First-principles data

compound & system & method & remark & result \\
\hline
clean NiO(100) & reaction Ni(acnac)2* + 2 H* (on O) → Ni vacancy holding 2 H + Ni(acnac)2(g) (acnac = 4-iminopent-2-en-2-olate) at a top Ni atom (originally bonded to 5 O), cell area 1.38 nm² & r2SCAN+rVV10 & not checked against measurements & desorption energy of the etch product 2.73 eV \\
aqueous cleavage of the Si-Si bond of Si(OH)-Si at a corner of a ten-atom cage cut from silicon and capped with H, as on a (111) face (a cluster model of silicon) by water & 3 additional explicit water molecules, pure water, associative mechanism & ωB97M-V/C-PCM//B3LYP-D4 & this method missed its lab check; the change with temperature is unreliable & log10 of the Eyring rate per bond in s⁻¹ (80 °C, in pure water) -5.3; log10 of the Eyring rate per bond in s⁻¹ (160 °C, in pure water) -3.6 \\